DFT results

With rev-vdW-DF2, we obtain for loss of one F atom from adsorbed Al(CH3)F2 to the surface, forming Al(CH3)F* and F*, on Al-terminated Al3Ti(110) a breaking Al-F bond distance at the TS of 3.15 Å, an absolute value of the transition-state imaginary frequency, frozen slab of 119 cm⁻¹, a net atomic Bader charges summed over the adsorbate in the transition state of -1.43 e and a ZPE difference between transition state and initial state of -0.02 eV.